| formula | symmetry | system | theory | remark | result | lab value |
|---|---|---|---|---|---|---|
| tetragonal Fe5 Si3 | I4/mcm | double counting: fixed, bands: pbesol, kelvin: 600 | PBEsol+DMFT at 600 K with a fixed double counting, paramagnetic | - | DMFT spectral gap in the paramagnetic state 0.0 eV; mass enhancement m*/m from DFT+DMFT 2.21; DMFT-calculated electronic heat capacity coefficient per f.u. 64.8 mJ/(mol K²); maximum persistent local magnetic moment along one axis in the paramagnetic state (DMFT) 0.99 Bohr magnetons; largest single-axis instantaneous local moment from dynamical mean-field theory 1.93 Bohr magnetons | Fe5 Si3 (P63/mcm): band gap 0 eV (metallic, no gap) |
| tetragonal Ge2 Mo2 V1 | P4/mbm | double counting: fixed, bands: r2scan, kelvin: 600 | r2SCAN+DMFT at 600 K with a fixed double counting, paramagnetic | - | DMFT spectral gap in the paramagnetic state 0.0 eV; mass enhancement m*/m from DFT+DMFT 1.34; DMFT-calculated electronic heat capacity coefficient per f.u. 14.1 mJ/(mol K²); maximum persistent local magnetic moment along one axis in the paramagnetic state (DMFT) 0.54 Bohr magnetons; largest single-axis instantaneous local moment from dynamical mean-field theory 1.98 Bohr magnetons | - |
| hexagonal Hf6 Mn11 Nb2 | P$\bar{6}$m2 | double counting: fixed, bands: r2scan, kelvin: 600 | r2SCAN+DMFT at 600 K with a fixed double counting, paramagnetic | - | DMFT spectral gap in the paramagnetic state 0.0 eV; mass enhancement m*/m from DFT+DMFT 1.42 | - |
| tetragonal Al10 Co3 Fe7 | P4/mmm | - | r2SCAN+DMFT at 600 K with a fixed double counting, paramagnetic | - | DMFT spectral gap in the paramagnetic state 0.0 eV; largest single-axis instantaneous local moment from dynamical mean-field theory 1.87 Bohr magnetons; maximum persistent local magnetic moment along one axis in the paramagnetic state (DMFT) 1.08 Bohr magnetons | - |
| rhombohedral Cu4 Nb3 O12 W1 | R$\bar{3}$ | double counting: following, bands: pbesol, kelvin: 600 | PBEsol+DMFT at 600 K, paramagnetic | - | DMFT spectral gap in the paramagnetic state 0.0 eV; mass enhancement m*/m from DFT+DMFT 1.06; DMFT-calculated electronic heat capacity coefficient per f.u. 15.8 mJ/(mol K²); maximum persistent local magnetic moment along one axis in the paramagnetic state (DMFT) 0.07 Bohr magnetons; largest single-axis instantaneous local moment from dynamical mean-field theory 1.41 Bohr magnetons | - |
| cubic Al3 Fe4 Ga1 | Im$\bar{3}$m | u: 7.4, j: 0.92, double counting: fixed, bands: pbesol, kelvin: 600 | PBEsol+DMFT at 600 K with U = 7.4 eV, J = 0.92 eV and a fixed double counting, paramagnetic | - | DMFT spectral gap in the paramagnetic state 0.0 eV; mass enhancement m*/m from DFT+DMFT 1.91; DMFT-calculated electronic heat capacity coefficient per f.u. 51.7 mJ/(mol K²); maximum persistent local magnetic moment along one axis in the paramagnetic state (DMFT) 0.70 Bohr magnetons; largest single-axis instantaneous local moment from dynamical mean-field theory 1.81 Bohr magnetons | - |
| hexagonal Co1 Rh2 | P6$_3$/mmc | - | r2SCAN+DMFT at 600 K with a fixed double counting, paramagnetic | - | DMFT spectral gap in the paramagnetic state 0.0 eV; largest single-axis instantaneous local moment from dynamical mean-field theory 1.72 Bohr magnetons; maximum persistent local magnetic moment along one axis in the paramagnetic state (DMFT) 1.00 Bohr magnetons | - |
| CrRu2 | Cmcm | double counting: fixed, bands: pbesol, kelvin: 600 | PBEsol+DMFT at 600 K with a fixed double counting, paramagnetic | - | DMFT spectral gap in the paramagnetic state 0.0 eV; mass enhancement m*/m from DFT+DMFT 1.40; DMFT-calculated electronic heat capacity coefficient per f.u. 11.4 mJ/(mol K²); maximum persistent local magnetic moment along one axis in the paramagnetic state (DMFT) 0.70 Bohr magnetons; largest single-axis instantaneous local moment from dynamical mean-field theory 2.23 Bohr magnetons | - |
| ThFe2GeC | P63/mmc | - | PBEsol+DMFT at 600 K with a fixed double counting, paramagnetic | - | DMFT spectral gap in the paramagnetic state 0.0 eV; mass enhancement m*/m from DFT+DMFT 1.70; DMFT-calculated electronic heat capacity coefficient per f.u. 18.2 mJ/(mol K²); largest single-axis instantaneous local moment from dynamical mean-field theory 1.96 Bohr magnetons; maximum persistent local magnetic moment along one axis in the paramagnetic state (DMFT) 0.70 Bohr magnetons | - |
| cubic Mn3 Nb12 Ru1 | Pm$\bar{3}$m | double counting: fixed, bands: r2scan, kelvin: 600 | r2SCAN+DMFT at 600 K with a fixed double counting, paramagnetic | - | DMFT spectral gap in the paramagnetic state 0.0 eV; mass enhancement m*/m from DFT+DMFT 1.22; DMFT-calculated electronic heat capacity coefficient per f.u. 39.5 mJ/(mol K²); maximum persistent local magnetic moment along one axis in the paramagnetic state (DMFT) 0.40 Bohr magnetons; largest single-axis instantaneous local moment from dynamical mean-field theory 2.09 Bohr magnetons | - |
| FeIr8 | I4/mmm | - | r2SCAN+DMFT at 600 K with a fixed double counting, paramagnetic | - | DMFT spectral gap in the paramagnetic state 0.0 eV; mass enhancement m*/m from DFT+DMFT 1.22; DMFT-calculated electronic heat capacity coefficient per f.u. 22.6 mJ/(mol K²); largest single-axis instantaneous local moment from dynamical mean-field theory 1.99 Bohr magnetons; maximum persistent local magnetic moment along one axis in the paramagnetic state (DMFT) 0.72 Bohr magnetons | - |
| cubic Ni3 Si1 | Pm$\bar{3}$m | - | PBEsol+DMFT at 600 K with a fixed double counting, paramagnetic | - | DMFT spectral gap in the paramagnetic state 0.0 eV; mass enhancement m*/m from DFT+DMFT 1.49; DMFT-calculated electronic heat capacity coefficient per f.u. 7.2 mJ/(mol K²); largest single-axis instantaneous local moment from dynamical mean-field theory 1.00 Bohr magnetons; maximum persistent local magnetic moment along one axis in the paramagnetic state (DMFT) 0.08 Bohr magnetons | band gap 0 eV (metallic, no gap) |
| trigonal Ag2 Ti1 | P$\bar{3}$m1 | - | PBEsol+DMFT at 600 K with a fixed double counting, paramagnetic | - | DMFT spectral gap in the paramagnetic state 0.0 eV; mass enhancement m*/m from DFT+DMFT 1.23; DMFT-calculated electronic heat capacity coefficient per f.u. 8.6 mJ/(mol K²); largest single-axis instantaneous local moment from dynamical mean-field theory 1.72 Bohr magnetons; maximum persistent local magnetic moment along one axis in the paramagnetic state (DMFT) 0.32 Bohr magnetons | - |
| Zr3RuO | Cmcm | - | PBEsol+DMFT at 600 K with a fixed double counting, paramagnetic | - | DMFT spectral gap in the paramagnetic state 0.0 eV; mass enhancement m*/m from DFT+DMFT 1.03; DMFT-calculated electronic heat capacity coefficient per f.u. 6.2 mJ/(mol K²); instantaneous local moment (DFT+DMFT) 1.5 Bohr magnetons; long-lived local magnetic moment (DMFT) 0.06 Bohr magnetons | - |
| Fe3CoAl4 | P4/mmm | double counting: fixed, bands: r2scan, kelvin: 600 | r2SCAN+DMFT at 600 K with a fixed double counting, paramagnetic | - | DMFT spectral gap in the paramagnetic state 0.0 eV; maximum persistent local magnetic moment along one axis in the paramagnetic state (DMFT) 1.09 Bohr magnetons; largest single-axis instantaneous local moment from dynamical mean-field theory 1.88 Bohr magnetons | - |
| tetragonal Co3 Cu5 | P4/mmm | double counting: fixed, bands: pbesol, kelvin: 600 | PBEsol+DMFT at 600 K with a fixed double counting, paramagnetic | - | DMFT spectral gap in the paramagnetic state 0.0 eV; mass enhancement m*/m from DFT+DMFT 1.96; DMFT-calculated electronic heat capacity coefficient per f.u. 39.3 mJ/(mol K²); maximum persistent local magnetic moment along one axis in the paramagnetic state (DMFT) 0.74 Bohr magnetons; largest single-axis instantaneous local moment from dynamical mean-field theory 1.59 Bohr magnetons | - |
| cubic Mn2 Mo1 W1 | Fm$\bar{3}$m | - | PBEsol+DMFT at 600 K with a fixed double counting, paramagnetic | - | DMFT spectral gap in the paramagnetic state 0.0 eV; mass enhancement m*/m from DFT+DMFT 2.24; DMFT-calculated electronic heat capacity coefficient per f.u. 52.8 mJ/(mol K²); largest single-axis instantaneous local moment from dynamical mean-field theory 2.19 Bohr magnetons; maximum persistent local magnetic moment along one axis in the paramagnetic state (DMFT) 1.12 Bohr magnetons | - |
| orthorhombic Al1 Fe1 Ti1 | Cmcm | - | r2SCAN+DMFT at 600 K with a fixed double counting, paramagnetic | - | DMFT spectral gap in the paramagnetic state 0.0 eV | - |
| Ge2ReO6 | P-31m | double counting: following, kelvin: 600 | r2SCAN+DMFT at 600 K, paramagnetic | - | DMFT spectral gap in the paramagnetic state 1.9 eV; maximum persistent local magnetic moment along one axis in the paramagnetic state (DMFT) 2.69 Bohr magnetons; largest single-axis instantaneous local moment from dynamical mean-field theory 2.89 Bohr magnetons | - |
| NiTa3Nb2N6 | P-6m2 | double counting: fixed, bands: r2scan, kelvin: 600 | r2SCAN+DMFT at 600 K with a fixed double counting, paramagnetic | - | DMFT spectral gap in the paramagnetic state 0.0 eV; mass enhancement m*/m from DFT+DMFT 1.30; maximum persistent local magnetic moment along one axis in the paramagnetic state (DMFT) 0.30 Bohr magnetons; largest single-axis instantaneous local moment from dynamical mean-field theory 1.57 Bohr magnetons | - |
| orthorhombic B4 V3 | Immm | - | r2SCAN+DMFT at 600 K with a fixed double counting, paramagnetic | - | DMFT spectral gap in the paramagnetic state 0.0 eV; mass enhancement m*/m from DFT+DMFT 1.18; DMFT-calculated electronic heat capacity coefficient per f.u. 7.0 mJ/(mol K²); instantaneous local moment (DFT+DMFT) 1.75 Bohr magnetons; long-lived local magnetic moment (DMFT) 0.12 Bohr magnetons | - |
| PrMn2GeSi | I4mm | double counting: fixed, kelvin: 600 | r2SCAN+DMFT at 600 K with a fixed double counting, paramagnetic | 4f levels left out; 4f moments left out | DMFT spectral gap in the paramagnetic state 0.0 eV; largest single-axis instantaneous local moment from dynamical mean-field theory 3.19 Bohr magnetons | - |
| cubic N2 Sc1 V1 | Fd$\bar{3}$m | double counting: following, bands: r2scan, kelvin: 600 | r2SCAN+DMFT at 600 K, paramagnetic | - | DMFT spectral gap in the paramagnetic state 0.0 eV; maximum persistent local magnetic moment along one axis in the paramagnetic state (DMFT) 0.68 Bohr magnetons; largest single-axis instantaneous local moment from dynamical mean-field theory 1.82 Bohr magnetons | - |
| VRu3Si2 | P4/nmm | double counting: fixed, bands: r2scan, kelvin: 600 | r2SCAN+DMFT at 600 K with a fixed double counting, paramagnetic | - | DMFT spectral gap in the paramagnetic state 0.0 eV; maximum persistent local magnetic moment along one axis in the paramagnetic state (DMFT) 0.72 Bohr magnetons; largest single-axis instantaneous local moment from dynamical mean-field theory 1.90 Bohr magnetons | - |
| B2 FeCo | Pm$\bar{3}$m | double counting: fixed, bands: r2scan, kelvin: 600 | r2SCAN+DMFT at 600 K with a fixed double counting, paramagnetic | - | DMFT spectral gap in the paramagnetic state 0.0 eV; maximum persistent local magnetic moment along one axis in the paramagnetic state (DMFT) 2.37 Bohr magnetons; largest single-axis instantaneous local moment from dynamical mean-field theory 2.65 Bohr magnetons | FeCo (phase not stated): band gap 0 eV (metallic, no gap) |
| rhombohedral Au1 Ni1 S2 | R$\bar{3}$m | double counting: fixed, bands: pbesol, kelvin: 600 | PBEsol+DMFT at 600 K with a fixed double counting, paramagnetic | - | DMFT spectral gap in the paramagnetic state 0.0 eV; mass enhancement m*/m from DFT+DMFT 1.46; DMFT-calculated electronic heat capacity coefficient per f.u. 10.0 mJ/(mol K²); maximum persistent local magnetic moment along one axis in the paramagnetic state (DMFT) 0.35 Bohr magnetons; largest single-axis instantaneous local moment from dynamical mean-field theory 1.16 Bohr magnetons | - |
| cubic Cu3 Ni2 | P4$_1$32 | double counting: fixed, bands: pbesol, kelvin: 600 | PBEsol+DMFT at 600 K with a fixed double counting, paramagnetic | - | DMFT spectral gap in the paramagnetic state 0.0 eV; mass enhancement m*/m from DFT+DMFT 1.55; DMFT-calculated electronic heat capacity coefficient per f.u. 11.3 mJ/(mol K²); maximum persistent local magnetic moment along one axis in the paramagnetic state (DMFT) 0.17 Bohr magnetons; largest single-axis instantaneous local moment from dynamical mean-field theory 0.98 Bohr magnetons | - |
| rhombohedral Mg1 Rb4 Te9 Ti4 | R3m | double counting: fixed, kelvin: 600 | PBEsol+DMFT at 600 K with a fixed double counting, paramagnetic | - | DMFT spectral gap in the paramagnetic state 0.0 eV; mass enhancement m*/m from DFT+DMFT 2.20; DMFT-calculated electronic heat capacity coefficient per f.u. 159.2 mJ/(mol K²); maximum persistent local magnetic moment along one axis in the paramagnetic state (DMFT) 0.95 Bohr magnetons; largest single-axis instantaneous local moment from dynamical mean-field theory 1.67 Bohr magnetons | - |
| tetragonal La2 N2 Ni1 | I4/mmm | double counting: following, bands: r2scan, kelvin: 600 | r2SCAN+DMFT at 600 K, paramagnetic | - | DMFT spectral gap in the paramagnetic state 0.0 eV; mass enhancement m*/m from DFT+DMFT 1.10; DMFT-calculated electronic heat capacity coefficient per f.u. 0.9 mJ/(mol K²); maximum persistent local magnetic moment along one axis in the paramagnetic state (DMFT) 0.00 Bohr magnetons; largest single-axis instantaneous local moment from dynamical mean-field theory 0.85 Bohr magnetons | - |
| tetragonal Fe2 Ti1 | I4/mmm | - | PBEsol+DMFT at 600 K with a fixed double counting, paramagnetic | - | DMFT spectral gap in the paramagnetic state 0.0 eV; mass enhancement m*/m from DFT+DMFT 3.05; DMFT-calculated electronic heat capacity coefficient per f.u. 80.1 mJ/(mol K²); largest single-axis instantaneous local moment from dynamical mean-field theory 2.12 Bohr magnetons; maximum persistent local magnetic moment along one axis in the paramagnetic state (DMFT) 1.31 Bohr magnetons | - |
| ZrTi3Mn8 | P3m1 | double counting: fixed, bands: pbesol, kelvin: 600 | PBEsol+DMFT at 600 K with a fixed double counting, paramagnetic | - | DMFT spectral gap in the paramagnetic state 0.0 eV; mass enhancement m*/m from DFT+DMFT 1.49; DMFT-calculated electronic heat capacity coefficient per f.u. 56.4 mJ/(mol K²); maximum persistent local magnetic moment along one axis in the paramagnetic state (DMFT) 0.65 Bohr magnetons; largest single-axis instantaneous local moment from dynamical mean-field theory 2.13 Bohr magnetons | - |
| Zr2MnRu | Fm-3m | double counting: fixed, bands: pbesol, kelvin: 600 | PBEsol+DMFT at 600 K with a fixed double counting, paramagnetic | - | DMFT spectral gap in the paramagnetic state 0.0 eV; mass enhancement m*/m from DFT+DMFT 1.71; DMFT-calculated electronic heat capacity coefficient per f.u. 21.0 mJ/(mol K²); maximum persistent local magnetic moment along one axis in the paramagnetic state (DMFT) 1.10 Bohr magnetons; largest single-axis instantaneous local moment from dynamical mean-field theory 2.21 Bohr magnetons | - |